Calculated properties

Within PBEsol, with HSE06's band energies, trigonal zinc hafnium nitride ZnHfN$_2$ [P3m1, trigonal] (carriers: electrons) (remark: not converged) is found to have an electron mobility along [001] (tetragonal) or [0001] (trigonal or hexagonal) of 13 cm²/Vs.